According to ωB97M-V/SMD//B3LYP-D4, the aqueous cleavage of the Ge-Si bond of GeH(GeH3)(SiH3)-SiH3 (a cluster model of SiGe) by F⁻ (3 further explicit waters, etchant at 1 mol/L, direct path with no adduct) (remark: this method missed its lab check) has a Gibbs free energy of the reactant complex relative to the separated reactants at 25 °C of 34.5 kJ/mol, a Gibbs energy of the first intermediate relative to the separated reactants (with the bond broken and a new group on the center, 25 °C) of 166.3 kJ/mol, a Gibbs energy of the 2nd intermediate with respect to the infinitely separated reactants at 25 °C (bond ruptured, new group attached to the centre) of 167.8 kJ/mol, a G(TS3, H transfer) − G(isolated reactants) at 25 °C of 175.6 kJ/mol and a free energy of the product complex with respect to the isolated reactants at 25 °C of 59.7 kJ/mol.